DFT results

At the DFT (PBE) level, HfZr2Ti2N5 [I4/mmm] (-2.4% biaxial strain in the (110) plane) shows a DOS near EF (about ±0.2 eV) of 0.401 states/eV per atom, a ΔE vs. the undeformed cell of 26.09 meV atom⁻¹ and an average in-plane stress (tensile positive) of -16.29 GPa.